DFT results

low-density amorphous InGaZnO4 (4.75 g/cm³), O atom (neighbours Ga at 1.90 Å (which has 4 O), In at 2.08 Å (5 O), In at 2.09 Å (4 O); 3.0 Å from the defect) at an O vacancy (charge +1; the missing O was bonded to 1 In and 2 Ga; nearest metals In at 1.7 Å, Ga at 1.8 Å, Ga at 2.3 Å, Ga at 3.2 Å and Ga at 3.6 Å) / LAK on r²SCAN geometries (remark: not checked against measurements; a learned potential made the glass; this form is never the stable one in HSE06) / isotropic hyperfine interaction constant of the ¹⁷O nucleus -91.0 MHz / ¹⁷O HFC tensor principal value of least magnitude -82.0 MHz / intermediate-magnitude ¹⁷O A-tensor principal component -82.0 MHz / largest-magnitude principal component of the oxygen-17 hyperfine interaction -109 MHz